NiAs-type AlP (P6_3/mmc) / HISS / density of states within about 0.4 eV of the Fermi level: 0.088 states/eV per atom
TaNbCu3Al3 (P4mm), neutral aluminum antisite on the niobium site (AlNb), 32-atom cell / HSE / density of states within about 0.4 eV of the Fermi level: 0.341 states/eV per atom